Computed values

Ni2BiS (Pmma) by r²SCAN+rVV10 -> monolayer thickness between outermost atomic centers 3.55 Å, interlayer distance in the bulk crystal 6.59 Å, distance of closest approach between atoms of different layers 3.70 Å
CoO2 (C2/m, monoclinic) by r²SCAN+U+rVV10 -> monolayer thickness between outermost atomic centers 1.87 Å, strain ε of the layer when freed from the bulk -0.2 %, interlayer distance in the bulk crystal 4.37 Å, distance of closest approach between atoms of different layers 2.96 Å
Y2CoC (Immm, orthorhombic) by r²SCAN+rVV10 -> monolayer thickness between outermost atomic centers 3.30 Å, interlayer distance in the bulk crystal 6.31 Å, distance of closest approach between atoms of different layers 3.87 Å
NaReO2F4 (P-421m, tetragonal) by r²SCAN+rVV10 -> monolayer thickness between outermost atomic centers 7.43 Å, strain ε of the layer when freed from the bulk 0.0 %, interlayer distance in the bulk crystal 9.08 Å, distance of closest approach between atoms of different layers 3.03 Å
In2SBr (C2/m, monoclinic) by r²SCAN+rVV10 -> monolayer thickness between outermost atomic centers 8.59 Å, interlayer distance in the bulk crystal 10.62 Å, distance of closest approach between atoms of different layers 3.52 Å
C14H9LaN2O10 (P-1) by r²SCAN+rVV10 -> monolayer thickness between outermost atomic centers 6.93 Å, interlayer distance in the bulk crystal 6.13 Å, distance of closest approach between atoms of different layers 1.68 Å
TaWS4 (Cmm2, orthorhombic) by r²SCAN+rVV10 -> monolayer thickness between outermost atomic centers 3.12 Å, interlayer distance in the bulk crystal 6.19 Å, distance of closest approach between atoms of different layers 3.47 Å
NiAsTe4 (P2/m, monoclinic) by r²SCAN+rVV10 -> monolayer thickness between outermost atomic centers 3.27 Å, interlayer distance in the bulk crystal 6.15 Å, distance of closest approach between atoms of different layers 3.47 Å
Sr3Cu2O4Br2 (I4/mmm, tetragonal) by r²SCAN+rVV10 -> monolayer thickness between outermost atomic centers 9.66 Å, strain ε of the layer when freed from the bulk -0.3 %, interlayer distance in the bulk crystal 12.11 Å, distance of closest approach between atoms of different layers 3.78 Å
YHIBr (R3m, rhombohedral) by r²SCAN+rVV10 -> monolayer thickness between outermost atomic centers 4.02 Å, strain ε of the layer when freed from the bulk 0.0 %, interlayer distance in the bulk crystal 7.37 Å, distance of closest approach between atoms of different layers 4.04 Å
RbTaOBr4 (C2, monoclinic) by r²SCAN+rVV10 -> monolayer thickness between outermost atomic centers 3.63 Å, interlayer distance in the bulk crystal 6.28 Å, distance of closest approach between atoms of different layers 3.71 Å
BaSrCuGa (R3m, rhombohedral) by r²SCAN+rVV10 -> monolayer thickness between outermost atomic centers 3.96 Å, strain ε of the layer when freed from the bulk 1.6 %, interlayer distance in the bulk crystal 8.28 Å, distance of closest approach between atoms of different layers 4.81 Å
Ba2NiPt (R3m, rhombohedral) by r²SCAN+rVV10 -> monolayer thickness between outermost atomic centers 4.09 Å, strain ε of the layer when freed from the bulk 0.3 %, interlayer distance in the bulk crystal 8.43 Å, distance of closest approach between atoms of different layers 4.97 Å
SnTe5 (C2/m, monoclinic) by r²SCAN+rVV10 -> monolayer thickness between outermost atomic centers 3.61 Å, strain ε of the layer when freed from the bulk -0.2 %, interlayer distance in the bulk crystal 6.70 Å, distance of closest approach between atoms of different layers 3.88 Å
Mg3ZnBr8 (R-3m) by r²SCAN+rVV10 -> monolayer thickness between outermost atomic centers 3.01 Å, strain ε of the layer when freed from the bulk 0.0 %, interlayer distance in the bulk crystal 6.27 Å, distance of closest approach between atoms of different layers 3.92 Å
Ta2WTe6 (C2/m, monoclinic) by r²SCAN+rVV10 -> monolayer thickness between outermost atomic centers 4.03 Å, interlayer distance in the bulk crystal 6.89 Å, distance of closest approach between atoms of different layers 3.77 Å
Sr3Fe2O5Br2 (I4/mmm, tetragonal) by r²SCAN+U+rVV10 -> monolayer thickness between outermost atomic centers 10.25 Å, strain ε of the layer when freed from the bulk -0.3 %, interlayer distance in the bulk crystal 12.67 Å, distance of closest approach between atoms of different layers 3.78 Å
NiVTe4 (P2/m, monoclinic) by r²SCAN+rVV10 -> monolayer thickness between outermost atomic centers 3.24 Å, interlayer distance in the bulk crystal 5.82 Å, distance of closest approach between atoms of different layers 3.50 Å
CuTaPS5 (P-1, triclinic) by r²SCAN+rVV10 -> monolayer thickness between outermost atomic centers 5.39 Å, interlayer distance in the bulk crystal 6.60 Å, distance of closest approach between atoms of different layers 3.43 Å
PdSO3 (P21/m, monoclinic) by r²SCAN+rVV10 -> monolayer thickness between outermost atomic centers 2.32 Å, interlayer distance in the bulk crystal 4.36 Å, distance of closest approach between atoms of different layers 2.77 Å
Zr2TaTe6 (C2/m, monoclinic) by r²SCAN+rVV10 -> monolayer thickness between outermost atomic centers 3.65 Å, strain ε of the layer when freed from the bulk 0.0 %, interlayer distance in the bulk crystal 6.80 Å, distance of closest approach between atoms of different layers 3.88 Å
Nb2PdS6 (C2/m, monoclinic) by r²SCAN+rVV10 -> monolayer thickness between outermost atomic centers 3.64 Å, interlayer distance in the bulk crystal 5.85 Å, distance of closest approach between atoms of different layers 3.37 Å
CrNb2Te6 (C2/m, monoclinic) by r²SCAN+rVV10 -> monolayer thickness between outermost atomic centers 3.79 Å, interlayer distance in the bulk crystal 6.48 Å, distance of closest approach between atoms of different layers 3.70 Å
C10H8CdN6S2 (Cmce) by r²SCAN+rVV10 -> monolayer thickness between outermost atomic centers 8.54 Å, interlayer distance in the bulk crystal 7.49 Å, distance of closest approach between atoms of different layers 2.65 Å